Computed values

Crystal, Space group, Case, Theory, Remark, ε(0)
RbNbCl6, R-3, at 8 GPa, GAM, -, 9.2
trigonal Li2 O2 Sr1, "P-3m1, #164", -, PBEsol, -, 12.0
rhombohedral zinc hexafluorostannate (ZnSnF6), "R-3, #148", +1.5% isotropic strain within the (0001) plane, r2SCAN, -, 5.8
orthorhombic H3 Na2 Rb1, "Immm, #71", -, PBEsol, -, 9.3
beta-tellurium trioxide, -, +3% axial strain in the [0001] direction, r2SCAN, -, 13.1
Be2Cd3STe4, Imm2, at 8 GPa, r2SCAN, -, 9.7
cubic Ba1 Lu2 S4, "Fd-3m, #227", -, r²SCAN+D3(BJ)-ATM, -, 12.5
Cs2HgGeCl6, Fm-3m, -, PBEsol, -, 25.2
tetragonal Fr1 Nb1 S4 Tl2, "I-42m, #121", "[110] axis strained by +1.6%, remaining dimensions unchanged", PBEsol, -, 16.5
Mg3Ga2O6, R3m, "-2.4% biaxial strain in the (0001) plane, other dimensions held", PBEsol, -, 10.2
LiAg3TiSeS3, R3m, -, PBEsol, doubtful: two programs disagree under PBEsol, 12.7
hexagonal Ba1 H1 I1 O1, "P63mc, #186", under 1.5 GPa, r²SCAN+D4, -, 6.7